Crystal & Space group & System & Method & Remark & Result \\
\hline
Sb2Te3 & C2/m & Zr on Sb's site, site 4i at 0.24 0 0.68 & HSE06 & - & transition level above valence band (+1/0) 0.52 eV; transition level below conduction band (+1/0) 0.00 eV \\
tetragonal LiScO$_{2}$ & I4$_{1}$/amd, #141 & $\mathrm{Zr_{Sc}}$ & r2SCAN with HSE06 band edges & further charges may be stable & transition level above valence band (+1/0) 5.11 eV; transition level below conduction band (+1/0) 0.65 eV; transition level above valence band (-1/-2) 5.65 eV; transition level below conduction band (-1/-2) 0.11 eV \\
orthorhombic Ba$_{3}$Sr$_{4}$O$_{7}$ & Immm, #71 & $\mathrm{La_{Ba}}$, 2a (0, 0, 0) & r2SCAN with HSE06 band edges & Its formation energy is below zero at every Fermi level, so either the crystal takes up this defect in bulk, or a competing phase that would limit it isn't listed & transition level above valence band (+1/0) 3.85 eV; transition level below conduction band (+1/0) 0.00 eV \\
orthorhombic Cu$_{2}$CdSiSe$_{4}$ & Pmn2$_{1}$, #31 & $\mathrm{P_{Si}}$ & r2SCAN with HSE06 band edges & - & transition level above valence band (+1/0) 1.04 eV; transition level below conduction band (+1/0) 0.53 eV; transition level above valence band (0/-1) 1.20 eV; transition level below conduction band (0/-1) 0.37 eV \\
inverse perovskite Sr$_{3}$SnO & - & $\mathrm{F_{O}}$ & r2SCAN+rVV10 with HSE06 band edges & - & transition level above valence band (+1/0) 0.16 eV; transition level below conduction band (+1/0) 0.00 eV \\
Ag2HgGeS4 & Pc & Hg on Ge's site & HSE06 & - & transition level above valence band (0/-2) 0.93 eV; transition level below conduction band (0/-2) 0.61 eV \\
scheelite-type ScVO$_{4}$ & I4$_{1}$/a, #88 & $\mathrm{F_{O}}$ & HSE06 & further charges may be stable & transition level above valence band (+1/0) 2.18 eV; transition level below conduction band (+1/0) 1.79 eV \\
rhombohedral Li$_{4}$SrP$_{2}$ & R$\bar{3}$m, #166 & $\mathrm{O_{P}}$ & r2SCAN with HSE06 band edges & - & transition level above valence band (+1/0) 1.62 eV; transition level below conduction band (+1/0) 0.03 eV \\
monoclinic CaAgScS$_{3}$ & P2$_{1}$/m, #11 & $\mathrm{Fe_{Sc}}$ & HSE06 & - & transition level above valence band (0/-1) 0.19 eV; transition level below conduction band (0/-1) 1.37 eV \\
anatase TiO$_{2}$ & - & $\mathrm{N_{O}}$–$\mathrm{F_{O}}$ pair & r2SCAN & F_O–N_O(+8) may not be converged; F_O–N_O(+6) has rearranged away from the named sites; F_O–N_O(+6) may not be converged & transition level above valence band (+8/+6) 0.05 eV \\
triclinic ZnGa$_{3}$ON$_{3}$ & P1, #1 & $\mathrm{V_{Ga}}$, 1a (0.5, 0.0, 0.51) & HSE06 & further charges may be stable & transition level above valence band (-2/-3) 2.51 eV; transition level below conduction band (-2/-3) 0.10 eV \\
α-Bi2O3 & P21/c & F on O's site, site 4e at 0.28 0.2 0.21 & DD-RSH-CAM & - & transition level above valence band (+1/-1) 3.29 eV; transition level below conduction band (+1/-1) 0.60 eV \\
monoclinic Cu$_{2}$Al$_{2}$Te$_{3}$S & C2, #5 & $\mathrm{Cu_{Al}}$ & HSE06 & - & transition level above valence band (-1/-2) 0.82 eV; transition level below conduction band (-1/-2) 1.24 eV \\
monoclinic HfO$_{2}$ & P2$_{1}$/c, #14 & $\mathrm{Ta_{Hf}}$–$\mathrm{Ba_{Hf}}$ pair & PBE0 & - & transition level above valence band (-1/-2) 5.36 eV; transition level above valence band (-2/-3) 6.03 eV \\
zinc blende GaAs & F$\bar{4}$3m, #216 & $\mathrm{H_{i}}$–$\mathrm{In_{Ga}}$ pair & HSE06 & - & transition level above valence band (+1/-1) 0.88 eV; transition level below conduction band (+1/-1) 0.47 eV \\
orthorhombic SrY$_{2}$O$_{4}$ & Pnma, #62 & $\mathrm{V_{O}}$, on the 4c site with fractional coordinates (0.49, 0.25, 0.28) & DD-RSH-CAM & further charges may be stable & transition level above valence band (+2/+1) 3.94 eV; transition level below conduction band (+2/+1) 2.88 eV; transition level above valence band (+1/0) 5.19 eV; transition level below conduction band (+1/0) 1.63 eV \\
cubic Bi$_{12}$SnO$_{20}$ & I23, #197 & $\mathrm{N_{O}}$, on the 8c site with fractional coordinates (0.39, 0.39, 0.39) & HSE06 & further charges may be stable & transition level above valence band (+3/-1) 1.40 eV; transition level below conduction band (+3/-1) 2.11 eV \\
monoclinic PdP$_{2}$ & C2/c, #15 & $\mathrm{Se_{P}}$ & r2SCAN with HSE06 band edges & further charges may be stable & transition level above valence band (+1/0) 0.99 eV; transition level below conduction band (+1/0) 0.01 eV \\
Cu2HgSiTe2Se2 & C2 & N on Se's site & r2SCAN+rVV10 with HSE06 band edges & - & transition level above valence band (0/-1) 0.02 eV; transition level below conduction band (0/-1) 0.81 eV \\
4H-SiC & - & $\mathrm{O_{i}}$–$\mathrm{Ti_{Si}}$ pair & HSE06 & - & transition level above valence band (+1/0) 0.07 eV; transition level below conduction band (+1/0) 3.07 eV; transition level above valence band (0/-2) 2.57 eV; transition level below conduction band (0/-2) 0.57 eV \\
2H-WS2 & P63/mmc & Cl on S's site next to N on S's site & HSE06 & at or just beyond a band edge in HSE06 & transition level above valence band (0/-1) 1.58 eV; transition level below conduction band (0/-1) -0.07 eV \\
beta-RbSmMo$_{2}$O$_{8}$ & - & $\mathrm{V_{Sm}}$ & r2SCAN with HSE06 band edges & further charges may be stable; 4f levels left out & transition level above valence band (-2/-3) 2.50 eV; transition level below conduction band (-2/-3) 2.61 eV \\
triclinic Pb$_{4}$Zr$_{3}$TiO$_{12}$ & P1, #1 & $\mathrm{Gd_{Pb}}$, 1a (0, 0, 0) & r2SCAN with HSE06 band edges & further charges may be stable; 4f levels left out & transition level above valence band (+1/0) 3.21 eV; transition level below conduction band (+1/0) 0.76 eV \\
alpha-quartz SiO$_{2}$ & - & $\mathrm{Zr_{Si}}$–$\mathrm{C_{Si}}$ pair & PBE0 & C_Si–Zr_Si(-2) has rearranged away from the named sites; the host may rearrange around C_Si–Zr_Si(-2) & transition level above valence band (-1/-2) 7.14 eV \\
rhombohedral CdGaSbS & R3m, #160 & $\mathrm{V_{Sb}}$ & r2SCAN+rVV10 with HSE06 band edges & further charges may be stable & transition level above valence band (+1/-1) 0.24 eV; transition level below conduction band (+1/-1) 0.67 eV \\
rhombohedral Ti$_{3}$W(PO$_{4}$)$_{6}$ & R3, #146 & $\mathrm{F_{O}}$, on the 9b lattice site at 0.02, 0.82, 0.05 & HSE06 & further charges may be stable & transition level above valence band (+1/0) 3.04 eV; transition level below conduction band (+1/0) 0.89 eV \\
triclinic RuMo$_{2}$Se$_{4}$ & P$\bar{1}$, #2 & $\mathrm{P_{Se}}$, 2i site at (0.37, 0.63, 0.27) & r2SCAN with HSE06 band edges & - & transition level above valence band (0/-1) 0.05 eV; transition level below conduction band (0/-1) 0.86 eV \\
w-AlN & - & $\mathrm{H_{i}}$–$\mathrm{Ti_{Al}}$ pair & HSE06 & - & transition level above valence band (+2/0) 2.28 eV; transition level below conduction band (+2/0) 3.32 eV; transition level above valence band (0/-1) 4.17 eV; transition level below conduction band (0/-1) 1.43 eV; transition level above valence band (-1/-2) 5.59 eV; transition level below conduction band (-1/-2) 0.01 eV \\
vysotskite (PdS) & - & $\mathrm{Pd_{i}}$ & r2SCAN with HSE06 band edges & further charges may be stable & transition level above valence band (+3/+1) 0.22 eV; transition level below conduction band (+3/+1) 0.63 eV \\
B-Nb$_{2}$O$_{5}$ & C2/c, #15 & $\mathrm{O_{i}}$ & DD-RSH-CAM & - & transition level above valence band (+2/+1) 1.81 eV; transition level below conduction band (+2/+1) 3.10 eV; transition level above valence band (+1/0) 2.58 eV; transition level below conduction band (+1/0) 2.33 eV; transition level above valence band (0/-2) 3.24 eV; transition level below conduction band (0/-2) 1.66 eV \\
monoclinic BaIn$_{2}$O$_{4}$ & P2$_{1}$/c, #14 & $\mathrm{Mg_{In}}$, 4e site (0.08, 0.24, 0.19) & HSE06 & further charges may be stable & transition level above valence band (+2/+1) 0.44 eV; transition level below conduction band (+2/+1) 2.33 eV; transition level above valence band (+1/-1) 0.82 eV; transition level below conduction band (+1/-1) 1.96 eV \\
tetragonal ZnGa$_{2}$SiAs$_{4}$ & I$\bar{4}$2m, #121 & $\mathrm{Si_{Ga}}$ & r2SCAN with HSE06 band edges & - & transition level above valence band (+1/0) 1.67 eV; transition level below conduction band (+1/0) 0.01 eV \\